Calculated properties

1. Ir3Cu2 (R-3m): r2SCAN meta-GGA mean Bader basin volume (Ir) 15.2 Å³, mean Bader basin volume (Cu) 10.6 Å³
2. BaZn$_{3}$P$_{3}$ (No. 223): r2SCAN meta-GGA field gradient's asymmetry (P) 0.00
3. Bi2Se2ICl (P3m1): r2SCAN+rVV10 calculated least direct gap with spin-orbit coupling 0.64 eV
4. LaIr$_{2}$Zn$_{2}$B (No. 123): r2SCAN meta-GGA states at the Fermi level per eV per atom of its element (La 5d) 0.41, states at the Fermi level per eV per atom of its element (La 4f) 0.049, states at the Fermi level per eV per atom of its element (Ir 5d) 0.15, states at the Fermi level per eV per atom of its element (Zn 3d) 0.008, states at the Fermi level per eV per atom of its element (B 2p) 0.041
5. Nb$_{5}$Au$_{2}$ (No. 139): r2SCAN meta-GGA shear modulus 35.4 GPa, Young's modulus 99.7 GPa, Poisson ratio 0.41, density 11.4 g/cm³, hydrostatic bulk modulus 182 GPa, universal anisotropy index 1.7
6. Hf$_{2}$ZrNi$_{4}$As$_{4}$ (No. 6): r2SCAN meta-GGA nearest neighbours (Ni–As) 2.36 Å, nearest neighbours (Hf–As) 2.58 Å, nearest neighbours (Hf–Ni) 2.73 Å, nearest neighbours (Zr–As) 2.73 Å
7. Ni$_{2}$RhTe$_{3}$ (No. 11): r2SCAN+rVV10 nearest neighbours (Ni–Te) 2.43 Å, nearest neighbours (Rh–Te) 2.62 Å
8. CoPd3Zn4 (P4/mmm): r2SCAN meta-GGA plasma frequency 4.98 eV, rms Fermi velocity 7.02 ×10⁵ m/s, resistivity times mean free path 15.1 ×10⁻¹⁶ Ω m², lowest plasma frequency 3.80 eV, highest plasma frequency 5.48 eV, resistivity times mean free path along best axis 12.3 ×10⁻¹⁶ Ω m²
9. ScIrZn$_{4}$ (No. 216): r2SCAN meta-GGA volume 14.2 Å³ per atom
10. Hf$_{2}$VFe$_{5}$B$_{2}$ (No. 127): r2SCAN meta-GGA bulk modulus 240 GPa
11. BaLaAlO$_{4}$ (No. 11): r2SCAN + SOC valence spin splitting 0.00 meV, valence spin splitting coefficient α 0.00 eV Å, conduction spin splitting 0.00 meV, conduction spin splitting coefficient α 0.00 eV Å
12. ZrTaZn$_{6}$ (No. 123): r2SCAN meta-GGA interband ε2 (3 eV) 12, interband ε2 (5 eV) 13